Pt2PdMg4 [R-3m] by WC (remark: doubtful: it includes the strain energy of another functional's geometry) => ΔEf -0.71 eV atom⁻¹
SnHg2PbS4 [Pmmm] by r2SCAN meta-GGA => DOS within ~0.2 eV of EF 0.200 states/eV per atom
alpha-As2Te3 [C2/m], -0.8% biaxial strain in the (100) plane by DFT-LDA => computed smallest valence-to-conduction band gap at the same k-point 0.483 eV; vs observed: unstrained As2Te3 (monoclinic, C2/m): band gap 1.0 eV (0 K)
NbMnCdZnO6 [P1], AFM stacking of FM (100) layers by DFT (PBEsol) => largest atomic spin magnetic moment 3.202 Bohr magnetons, total energy relative to the ferromagnetically initialized calculation -8.42 meV per Mn atom
MoBr4 [C2/m] by r2SCAN+rVV10 => cell volume per atom 27.2 Å^3/atom
NaAg2AlF6 [Fm-3m], at 4.5 GPa by DFT-LDA => computed smallest valence-to-conduction band gap at the same k-point 2.350 eV
Ag2SrBaPSb [Imm2] by r2SCAN meta-GGA => ΔEf -0.85 eV atom⁻¹
Cs2Se5 [C2/m] by HSE06 hybrid DFT => lowest zone-centre optic mode frequency (negative when imaginary) -26.67 cm⁻¹
CdAg2Cl4 [C2/m] by DFT (PBEsol) => lowest zone-centre optic mode frequency (negative when imaginary) 27.63 cm⁻¹
Zr5Si2C3 [R-3m] by r2SCAN meta-GGA => cell volume per atom 15.6 Å^3/atom
Pt4Ti3Mg [R-3m], in the unit cell of MgTi3Co4 by DFT-LDA => DOS within ~0.2 eV of EF 0.752 states/eV per atom
C2Cl4N3P [Cmcm], at 1.5 gigapascals by HSE06+D3 => unit cell dimension a 6.878 Å, lattice parameter b 12.61 Å, unit-cell parameter c 8.414 Å, density ρ 2.173 g/cm3, average nearest-neighbor distance 1.549 Å, shortest center-to-vertex distance in the N coordination polyhedron 1.302 Å
Y2GaAl4Si [Amm2], +0.75% biaxial strain in the (001) plane by DFT-LDA => DOS within ~0.2 eV of EF 0.257 states/eV per atom
SnC [P63mc] by HSE06@PBE => computed smallest valence-to-conduction band gap at the same k-point 1.659 eV
Zr3NbCN3 [Amm2] by TM => DOS within ~0.2 eV of EF 0.323 states/eV per atom
MnHgMg2Te4 [P3m1] by DFT (PBEsol) (remark: not the ground state) => electron effective mass 0.07 mₑ